Simulation summary

When an O atom (bonded to 3 In; 3.28 Å from the defect) at an O vacancy holding one H (charge -1; as H on metal; the missing O was bonded to 1 In, 1 Ga and 1 Zn; nearest metals In at 1.6 Å, Ga at 1.7 Å, Zn at 2.5 Å, Zn at 2.7 Å and Ga at 3.7 Å) in InGaZnO4 (amorphous) is calculated with LAK on r²SCAN geometries (remark: such values missed their lab check; a learned potential made the glass; metals trap two of the electrons, and in HSE06 such forms are almost never as stable as charge +1), the quadrupole coupling C_Q of ¹⁷O is 5.06 MHz.